DFT-r2SCAN run on Mg3HfTi5O3N6 [C2/m] finished: net magnetic moment μ = 0.00 μ_B/atom
DFT-r2SCAN run on ordered Sr2Ge0.5Si0.5 [P4/mmm] finished: net magnetic moment μ = 0.00 μ_B/atom